Simulation summary

substrate-free HfO2 film with a thickness of 8 cation layers, cut parallel to the (011) plane of the polar Pca21 crystal, polarized along c, with F⁻ adsorbates on the positive surface and fluorine substituted for oxygen on the negative, each at a coverage of 2 per 37 Å² by HSE06 on r2SCAN+rVV10 geometries (remark: not checked against measurements; it may have no barrier to the lower form; only metastable; the k-mesh can miss a band edge) => Eea relative to the bulk conduction-band edge (positively polarised face) 0.80 eV, χ (bulk CBM, P⁻ surface) 0.40 eV
bare Ru(0001), reaction [C5H5N]* + Ru(chd)(CO)3 → [C5H5N]Ru(chd)(CO)2* + CO (Ru(chd)(CO)3 = tricarbonyl(1,3-cyclohexadiene)ruthenium) at a full inhibitor layer of pyridine (bound by pyridine → pyridine*; 2.5 per nm²), 1.57 nm² cell, gas at 10 Pa by transition-state theory on r2SCAN+rVV10 (remark: not checked against measurements; with estimated vibrations) => log10(A / s⁻¹) for the reaction from the adsorbed state at 250 °C 10.2, log10 of the rate constant from the adsorbed state in s⁻¹ at 250 °C -4.4
reaction Nb(CH3)3Cl2* + H* → Nb(CH3)2Cl2* + CH4* on Si-terminated NbSi2(10-12) by RPBE//rev-vdW-DF2 (remark: this method puts whole depositions too far uphill; the surface itself rearranges) => ΔE_rxn (species adsorbed separately) -1.60 eV
the gas-phase protolysis Rh(C2H4)2Cp + N2H4 → Rh(NH2NH)(C2H4)2 + CpH by ωB97X-D3(BJ) => new Rh–N bond length in the first product 2.00 Å, Rh–N Mayer bond order in the first product (new bond) 1.22, Hirshfeld partial charge on the Rh atom of the first product 0.26 e, length of the newly formed H–C bond in the second product 1.11 Å, Mayer bond order (MBO) of the newly formed H–C bond in the second product 0.92